Calculated properties

Boltzmann equation in PET-MAD, on a structure that the potential relaxed and DFT didn't run on IPZn2 in Pbca, no. 61, temperature: 300 finished: mean frequency-normalised phonon linewidth at 300 K from MLIP-based Boltzmann transport = 16.82 %
r2SCAN with the coupling to phonons run on Al4Be2Ni in Cmcm, no. 63 finished: electronic specific heat coefficient γ calculated with r2SCAN = 6.14 mJ/(mol K²)
r2SCAN run on AgCdVO4 in Pnma finished: E_form = -1.8 eV/atom
phonons at Γ and the response to a field (r2SCAN+rVV10) run on Au3Sb4Y3 in I-43d, no. 220, temperature: 600, bands: hse06, carriers: holes, doping: 19 finished: ε_static as supplied to AMSET = 29.7, effective polar phonon energy = 15 meV